InGaAsSb (R3m) (on the lattice of InGaPSb) was studied in DFT-PBEsol, where its lowest zone-center optical phonon frequency (negative if imaginary) equals 35.24 cm⁻¹.